perovskite phase of PbTiO3, P1 phase, (111) film, biaxial strain of -2% | r2SCAN+rVV10 (remark: not checked against measurements; functionals give different space groups; one mode may be slightly unstable) | mean bond length of Pb 2.685 Å | shortest bond of Pb 2.491 Å | effective coordination number of Pb 9.6 | largest displacement of Pb from its ideal site 0.36 Å | mean bond length of Ti 1.931 Å | shortest bond of Ti 1.812 Å